| Compound | Space group | Case | Theory | Result |
|---|---|---|---|---|
| 4H-silicon carbide | - | B_Si-O_i complex, 4H polytype, charge 0, spin 1/2, on the hexagonal site of Si, about C1 symmetry, nucleus: C with 4 Si at 1.87 to 1.89 Å, 2.83 Å from the atom with the most spin, mean of 2 alike | hybrid DFT (HSE06) | isotropic ¹³C hyperfine coupling a 25.9 MHz; axial ¹³C hyperfine coupling b (A∥ = a + 2b) 4.48 MHz; net spin on the atom (in its Voronoi cell) 0.043 electrons; net s spin on the atom (in its PAW sphere) 0.004 electrons; net p spin on the atom (in its PAW sphere) 0.022 electrons |
| C | Fd-3m | N on C's site next to a vacancy of C, charge -2, spin 1/2, about Cs symmetry, nucleus: C with 4 C at 1.53 to 1.55 Å, 2.45 Å from the atom with the most spin, mean of 2 alike, the higher in isotropic coupling's size of 2 such | DD-PBE0 on HSE06 geometries | isotropic ¹³C hyperfine coupling a 21.2 MHz; axial ¹³C hyperfine coupling b (A∥ = a + 2b) 2.54 MHz; net spin on the atom (in its Voronoi cell) 0.020 electrons |